When Ti$_6$CSb in R$\bar{3}$ is calculated with DFT (PBEsol), the density of states within about 0.2 eV of the Fermi level is 0.710 states/eV per atom.
When Sc$_4$ZrAg$_5$ in P4/mmm is calculated with rev-vdW-DF2, the density of states within about 0.2 eV of the Fermi level is 0.979 states/eV per atom.
When PdGa in Pm$\bar{3}$m is calculated with DFT (PBEsol), the density of states within about 0.2 eV of the Fermi level is 0.329 states/eV per atom and the mean Fermi velocity is 8.905 10⁵ m/s.
When CsNaMgPb in Ama2 is calculated with r2SCAN+rVV10 (remark: doubtful: the average over energy may be far from the value at the Fermi level itself, and can even change the other way), the density of states within about 0.2 eV of the Fermi level is 0.310 states/eV per atom.
We ran DFT-LDA on TiCoGe in P$\bar{6}$2m (at 5 GPa) and found that its density of states within about 0.2 eV of the Fermi level is 0.901 states/eV per atom and its largest spin moment on one atom is 0.000 μB.
We ran HSE06 hybrid DFT on Mn$_2$Co$_4$GeSb in P4/mmm and found that its density of states within about 0.2 eV of the Fermi level is 0.239 states/eV per atom, its spin polarisation near the Fermi level is 27.43 % and its largest spin moment on one atom is 3.776 μB.
We ran r2SCAN-L on Pt6AgAu in P4/mmm (+3% biaxial strain in the (001) plane) and found that its density of states within about 0.2 eV of the Fermi level is 0.968 states/eV per atom and its mean in-plane stress, positive in tension is 4.209 GPa.
We ran r2SCAN meta-GGA on MnCo$_2$Pd in P3m1 and found that its density of states within about 0.2 eV of the Fermi level is 0.666 states/eV per atom, its mean Fermi velocity is 3.555 10⁵ m/s, its spin polarisation near the Fermi level is -56.18 %, its largest spin moment on one atom is 3.815 μB and its orbital moment of the most magnetic element is 0.005 μB.
When Ta2Co3Ir in R-3m is calculated with r2SCAN meta-GGA, the density of states within about 0.2 eV of the Fermi level is 0.916 states/eV per atom, the spin polarisation near the Fermi level is -16.85 % and the largest spin moment on one atom is 1.595 μB.
We ran DFT (PBEsol) on CoNiSi in P6$_3$/mmc and found that its density of states within about 0.2 eV of the Fermi level is 0.730 states/eV per atom.
We ran DFT (PBEsol) on VCr$_5$Sn$_2$ in P$\bar{4}$m2 (on the lattice of VMo5Sn2) (remark: doubtful) and found that its density of states within about 0.2 eV of the Fermi level is 1.099 states/eV per atom, its spin polarisation near the Fermi level is 27.63 % and its largest spin moment on one atom is 2.043 μB.
We ran HSE06 hybrid DFT on Ti$_6$CoPd in I4/mmm and found that its density of states within about 0.2 eV of the Fermi level is 0.834 states/eV per atom, its shear modulus (Hill average) is 62.93 GPa, its Young's modulus (Hill average) is 164.7 GPa, its elastic constant C11 is 234.2 GPa, its elastic constant C12 is 99.81 GPa and its elastic constant C13 is 119.4 GPa.
When Ti$_3$Co$_2$Au$_3$ in P$\bar{6}$2m (+3.38% shear strain between [11-20] and [0001]) is calculated with DFT-LDA, the density of states within about 0.2 eV of the Fermi level is 0.730 states/eV per atom, the energy relative to the unstrained cell is 2.866 meV/atom and the shear stress is 1.935 GPa.
When ordered Sn$_{0.5}$Ge$_{0.5}$ in P6$_3$/mmc is calculated with r2SCAN meta-GGA, the density of states within about 0.2 eV of the Fermi level is 0.501 states/eV per atom and the mean Fermi velocity is 10.13 10⁵ m/s.
We ran DFT (PBEsol) on V$_2$AlC in R$\bar{3}$m and found that its density of states within about 0.2 eV of the Fermi level is 0.821 states/eV per atom, its mean Fermi velocity is 2.468 10⁵ m/s and its energy relative to the P63/mmc structure is 89.51 meV/atom.
When Nb7Co in Im-3m is calculated with r2SCAN+rVV10, the density of states within about 0.2 eV of the Fermi level is 0.988 states/eV per atom, the spin polarisation near the Fermi level is 5.18 % and the largest spin moment on one atom is 1.472 μB.
We ran BEEF-vdW on Ag$_2$Cu$_5$ in R$\bar{3}$m and found that its density of states within about 0.2 eV of the Fermi level is 0.281 states/eV per atom.
We ran HSE06 hybrid DFT on NiAs-type VS (at 10 GPa) and found that its density of states within about 0.2 eV of the Fermi level is 0.529 states/eV per atom and its mean Fermi velocity is 5.450 10⁵ m/s.
We ran DFT (PBEsol) on Ti$_4$AlGeC$_2$ in P$\bar{6}$m2 and found that its density of states within about 0.2 eV of the Fermi level is 0.384 states/eV per atom, its shear modulus (Hill average) is 119.8 GPa, its Young's modulus (Hill average) is 286.1 GPa, its elastic constant C11 is 315.0 GPa, its elastic constant C12 is 76.15 GPa and its elastic constant C13 is 80.92 GPa.
When fluorite-type AuIn$_2$ (+1.5% uniaxial strain along [111], other dimensions held) is calculated with r2SCAN meta-GGA, the density of states within about 0.2 eV of the Fermi level is 0.337 states/eV per atom, the mean Fermi velocity is 12.03 10⁵ m/s, the energy relative to the unstrained cell is 1.128 meV/atom and the uniaxial stress, positive in tension is 1.213 GPa.
We ran DFT-LDA on LaY$_2$RhPd$_2$Al$_3$ in Amm2 and found that its density of states within about 0.2 eV of the Fermi level is 0.663 states/eV per atom.
When NbRe$_2$S$_4$Se$_2$ in P3m1 is calculated with r2SCAN+D3(BJ), the density of states within about 0.2 eV of the Fermi level is 0.677 states/eV per atom.
When Pb$_2$SnZnTe$_4$ in P4/mmm (at 8 GPa) is calculated with r2SCAN meta-GGA, the density of states within about 0.2 eV of the Fermi level is 0.179 states/eV per atom.
When Fe$_5$Sn in C2/m (spins ferromagnetic) is calculated with vdW-DF2, the density of states within about 0.2 eV of the Fermi level is 0.749 states/eV per atom, the spin polarisation near the Fermi level is -19.80 % and the largest spin moment on one atom is 2.382 μB.
We ran WC on RuAgCu$_2$ in P2/m and found that its density of states within about 0.2 eV of the Fermi level is 0.450 states/eV per atom and its mean Fermi velocity is 4.798 10⁵ m/s.
We ran r2SCAN-L on ordered PbNb$_{0.5}$Ta$_{0.5}$O$_3$ in P4/mmm and found that its density of states within about 0.2 eV of the Fermi level is 0.432 states/eV per atom.
When NbNi7 in P-6m2 is calculated with HSE06 hybrid DFT, the density of states within about 0.2 eV of the Fermi level is 0.436 states/eV per atom.
We ran HSE06 hybrid DFT on Hf$_3$Nb$_3$Pt$_2$ in Pmm2 (-4.5% uniaxial strain along [010], other dimensions held) and found that its density of states within about 0.2 eV of the Fermi level is 0.386 states/eV per atom, its energy relative to the unstrained cell is 44.29 meV/atom and its uniaxial stress, positive in tension is -18.35 GPa.
We ran HISS on Hf$_3$VCo$_4$ in P4/mmm (+1% biaxial strain in the (001) plane) and found that its density of states within about 0.2 eV of the Fermi level is 0.242 states/eV per atom, its spin polarisation near the Fermi level is 70.93 % and its largest spin moment on one atom is 1.681 μB.
We ran WC on Ba2Li6In in P-3m1 and found that its density of states within about 0.2 eV of the Fermi level is 0.571 states/eV per atom.
We ran AM05+SOC on Mn$_2$Fe$_5$Pd$_3$ in P2/m (remark: doubtful) and found that its density of states within about 0.2 eV of the Fermi level is 0.969 states/eV per atom, its largest spin moment on one atom is 2.797 μB and its largest orbital moment on one atom, in size is 0.055 μB.
We ran r2SCAN meta-GGA on FeTi2S4 in C2/m (at 2 GPa) and found that its density of states within about 0.2 eV of the Fermi level is 0.509 states/eV per atom.